First-principles data

hexagonal cesium magnesium chloride [P63/mmc] ((0001) plane strained biaxially by -3.6%) was studied in GGA-PBE, where its E_strain equals 9.398 meV atom⁻¹ and its mean in-plane stress (negative in compression) equals -1.409 GPa.